DFT results

According to r2SCAN on r2SCAN+rVV10 geometries, a freestanding (-101)-oriented monoclinic ZrO2 (P21/c) thin film with a thickness of 8 cation layers (with 1 × (O replaced by 2 F) on each face per 35 Å² cell) (remark: not checked against measurements) has a surface energy γ (mean of both faces, relative to the crystal and free HF and H2O at 0 K) of 0.2 J m⁻², an E − E_ref (ref.: bulk monoclinic P21/c with isolated HF and H2O at 0 K) of 56.7 meV per cation, a substitution energy per O replaced with 2 F, relative to the clean slab, with HF as reactant and H2O as by-product (negative if exothermic) of -2.783 eV and a magnitude of the vacuum-level offset between the two faces of 0.00 eV.

According to r2SCAN on r2SCAN+rVV10 geometries, a free-standing (112) film of 8 cation layers cut from tetragonal (P42/nmc) HfO2 (indexed on a 3.6 × 3.6 × 5.2 Å cell, with 1 × (O replaced by 2 Cl) on each face per 36 Å² cell) (remark: not checked against measurements; it may have no barrier to the lower form; only metastable) has a surface energy γ (mean of both faces, relative to the crystal and free HCl and H2O at 0 K) of 0.6 J m⁻², an E − E_ref (ref.: bulk monoclinic P21/c with isolated HCl and H2O at 0 K) of 311.0 meV per cation, a substitution energy per O replaced with 2 Cl, relative to the clean slab, with HCl as reactant and H2O as by-product (negative if exothermic) of -2.855 eV and a magnitude of the vacuum-level offset between the two faces of 0.00 eV.